Crystal; Symmetry; System; Functional; Remark; Result
Al5P2AsSb2; #160; -; PBEsol; doubtful; "mean electronic dielectric constant ε∞ 10.16; directionally averaged lattice thermal conductivity κL at 300 K 22.55 W/(m K); κ_lat ⊥ c at 300 K 27.18 W/(m K); c-axis phonon thermal conductivity κph at T = 300 K 13.29 W/(m K); lattice thermal conductivity (κxx + κyy + κzz)/3 at 300 K with one isotope per element 22.78 W/(m K); long-wavelength index of refraction (isotropic average) 3.188"
Fr2PIBr4; #107; -; PBEsol; -; "mean electronic dielectric constant ε∞ 3.831; long-wavelength index of refraction (isotropic average) 1.957; optical birefringence (extraordinary minus ordinary) -0.151"
AgAlTeSe; #24; -; PBEsol; doubtful; "mean electronic dielectric constant ε∞ 8.336; long-wavelength index of refraction (isotropic average) 2.887"
Ca2MgAsSb; #36; pressure: 6 GPa; PBEsol; doubtful; "mean electronic dielectric constant ε∞ 11.06; long-wavelength index of refraction (isotropic average) 3.325"
Ti2Pd2GeSi; #160; -; PBEsol; doubtful; "mean electronic dielectric constant ε∞ 21.05; long-wavelength index of refraction (isotropic average) 4.588"
Ba6ZrSe8; #225; -; r²SCAN; -; "mean electronic dielectric constant ε∞ 4.841; long-wavelength index of refraction (isotropic average) 2.200; optical birefringence (extraordinary minus ordinary) 0.000"
As2OSe2; C2/m; -; HLE16; -; "mean electronic dielectric constant ε∞ 9.299; long-wavelength index of refraction (isotropic average) 3.049"
PbLaAgSeTe2; #63; -; PBEsol; doubtful; "mean electronic dielectric constant ε∞ 14.71; long-wavelength index of refraction (isotropic average) 3.836"
CsLi2F3; #139; -; AK13; -; "mean electronic dielectric constant ε∞ 2.124; long-wavelength index of refraction (isotropic average) 1.458; optical birefringence (extraordinary minus ordinary) -0.007"
Cs2Rb2NaAg3S4; Fmm2; on the lattice of Cs2Rb2K3NaS4; r2SCAN+D3(BJ)-ATM; -; "mean electronic dielectric constant ε∞ 4.340; long-wavelength index of refraction (isotropic average) 2.083"
Ba4P2O; Cmce; -; AK13; -; "mean electronic dielectric constant ε∞ 5.923; long-wavelength index of refraction (isotropic average) 2.434"
Ba2SrO3; #63; pressure: 6 GPa; LDA; -; "mean electronic dielectric constant ε∞ 4.571; long-wavelength index of refraction (isotropic average) 2.138"